r²SCAN gives a-InGaZnO (In:Ga:Zn = 5:1:6) with one O atom replaced by N (remark: a learned potential made the glass; not checked against measurements, and a related check on crystals missed; a single hole may be bound too weakly) a standard deviation over sites of the effective correlation energy U of 0.50 eV.